DFT results

* Nb<sub>4</sub>VMo<sub>5</sub> (space group #123): DFT (r2SCAN) K<sub>0</sub> 228 GPa
* LaIn(PO<sub>4</sub>)<sub>2</sub> (space group #147): DFT (r2SCAN) K<sub>0</sub> 52 GPa
* Rb<sub>2</sub>S<sub>5</sub> (dirubidium pentasulfide) (space group #19): r²SCAN+rVV10 K<sub>0</sub> 16 GPa
* anti-K2NiF4-type Ba<sub>4</sub>Sb<sub>2</sub>O: r²SCAN+rVV10 K<sub>0</sub> 40 GPa